amorphous InGaZnO$_4$, Ga atom (with a share of the trapped electrons; neighbours O at 1.88, 1.89 and 1.91 Å; nearest metal In at 2.79 Å; 3.29 Å from the defect) at interstitial H (charge -1; as a hydroxyl; nearest metals Ga at 2.6 Å, Zn at 2.6 Å, Zn at 2.8 Å, In at 2.9 Å and In at 3.1 Å) by LAK ΔSCF on r²SCAN geometries (remark: not checked against measurements; a learned potential made the glass; metals trap two of the electrons, and in HSE06 such forms are almost never as stable as charge +1; without the cell's charged background, about 0.2 eV higher per unit of positive charge) → ΔE$_B$(Ga 2p) with respect to the pristine-film Ga average -0.56 eV
wurtzite gallium nitride [P6$_3$mc, #186], vacancy-H pair (V$_\text{Ga}$–H$_\text{i}$), charge -2, atom: Ga with 4 N at 1.86 to 2.00 Å, 3.1 Å from the defect by PBEsol ΔSCF on r²SCAN geometries (remark: such values missed their lab check, which had only other elements) → Ga 2p BE shift vs. pristine crystal -1.06 eV
zinc-blende gallium arsenide, Si-vacancy pair (Si$_\text{As}$–V$_\text{As}$), charge +2, atom: Ga with 1 Si at 2.33 Å and 2 As at 2.41 Å, 2.3 Å from the defect by HSE06 ΔSCF on r²SCAN geometries (remark: such values missed their lab check, which had only other elements; one k-point can split like atoms by about 0.3 eV) → Ga 2p BE shift vs. pristine crystal 0.55 eV
amorphous Ga$_2$O$_3$, Ga atom (with a share of the trapped electrons; neighbours O at 1.90, 1.93, 2.08 and 2.19 Å; nearest metal Ga at 2.42 Å; 1.79 Å from the defect) at an O vacancy (charge 0; the missing O was bonded to 3 Ga; nearest metals Ga at 1.3 Å, Ga at 1.8 Å, Ga at 1.9 Å, Ga at 3.2 Å and Ga at 3.4 Å) by r²SCAN ΔSCF (remark: not checked against measurements; a learned potential made the glass; includes a lasting rearrangement of the glass) → ΔE$_B$(Ga 2p) with respect to the pristine-film Ga average -0.17 eV
amorphous 1:3:6 indium-gallium-zinc oxide, Ga atom (with a share of the trapped electrons; neighbours O at 1.87, 1.91 and 1.96 Å; nearest metal In at 2.73 Å; 4.15 Å from the defect) at interstitial H (charge -1; as a hydroxyl; nearest metals Ga at 2.4 Å, Zn at 2.6 Å, In at 2.7 Å, In at 2.7 Å and Zn at 3.0 Å) by LAK ΔSCF on r²SCAN geometries (remark: not checked against measurements; a learned potential made the glass; metals trap two of the electrons, and in HSE06 such forms are almost never as stable as charge +1; without the cell's charged background, about 0.2 eV higher per unit of positive charge) → ΔE$_B$(Ga 2p) with respect to the pristine-film Ga average -0.31 eV
amorphous ternary oxide containing indium and gallium in a mole ratio of 1 to 5, Ga atom (neighbours O at 1.89, 1.92, 2.04 and 2.05 Å; H at 1.62 Å; nearest metal Ga at 3.09 Å; 1.62 Å from the defect) at an O vacancy holding one H (charge +1; as H on metal; the missing O was bonded to 1 In and 2 Ga; nearest metals Ga at 1.8 Å, In at 2.2 Å, Ga at 2.3 Å, Ga at 3.4 Å and Ga at 3.7 Å) by HSE06 ΔSCF on r²SCAN geometries (remark: not checked against measurements; a learned potential made the glass; without the cell's charged background, about 0.2 eV higher per unit of positive charge) → ΔE$_B$(Ga 2p) with respect to the pristine-film Ga average 0.22 eV